Calculated properties

TaO2F (P42/mmc), at 3 GPa by GGA-PBE → dilatation ΔV/V -1.580 %
HfSi3C4 (P3m1), under 10 GPa pressure by r2SCAN meta-GGA → dilatation ΔV/V -4.511 %
GeBi4Te7 (P-3m1), under 2 GPa pressure by rev-vdW-DF2 → dilatation ΔV/V -4.725 %
MoCo3GeSi3 (R3), under 2 GPa pressure by GGA-PBEsol → dilatation ΔV/V -0.967 %
MnB2 (P6/mmm), at 15 GPa by GGA-PBEsol → dilatation ΔV/V -5.173 %
TaSiC2 (P6_3mc), under 3 GPa pressure by GGA-PBE → dilatation ΔV/V -1.461 %
In2GaAlO6 (P-6m2), at 6 GPa by GGA-PBE → dilatation ΔV/V -3.135 %
PbSiCSn (R3m), under 4.5 GPa pressure by rev-vdW-DF2 → dilatation ΔV/V -6.156 %
tetragonal perovskite barium titanate, under 2.5 GPa pressure by GGA-PBE → dilatation ΔV/V -2.542 %
Mg2SnZnO4 (I4mm), under 6 GPa pressure by GGA-PBEsol → dilatation ΔV/V -5.519 %
TiZr3O8 (I4/mmm), under 4 GPa pressure by r2SCAN meta-GGA → dilatation ΔV/V -1.490 %
Mg3SSeTe (P3m1), at 0.5 GPa by GGA-PBE → dilatation ΔV/V -1.133 %
lithium calcium silicate (I-42m), under 7.5 GPa pressure by GGA-PBEsol → dilatation ΔV/V -6.574 %
GeSi3 (P3m1), under 2 GPa pressure by GGA-PBEsol → dilatation ΔV/V -2.143 %
PbSrZr2O6 (P4/mmm), under 12 GPa pressure by GGA-PBE → dilatation ΔV/V -6.510 %
HfSnO4 (R-3m), under 5 GPa pressure by GGA-PBEsol → dilatation ΔV/V -2.009 %
In2NiSn (P3m1), at 4 GPa by GGA-PBE → dilatation ΔV/V -7.178 %
rhombohedral bismuth (R-3m), under 1.5 GPa pressure by GGA-PBE → dilatation ΔV/V -4.499 %
Li2AgNbO4 (P-6m2), under 12 GPa pressure by GGA-PBEsol → dilatation ΔV/V -12.39 %
Ga2TeSe (P-6m2), under 3 GPa pressure by PBE+D3(BJ) → dilatation ΔV/V -7.695 %
In2PI (P3m1), at 1.5 GPa by PBE+D3(BJ) → dilatation ΔV/V -5.014 %
LuAgPF (R3m), under 2 GPa pressure by PBE+D3(BJ) → dilatation ΔV/V -1.999 %
Zr2HfO6 (P-3m1), under 2.5 GPa pressure by GGA-PBE → dilatation ΔV/V -1.017 %
KLiBi2O6 (R32), at 6 GPa by GGA-PBEsol → dilatation ΔV/V -5.206 %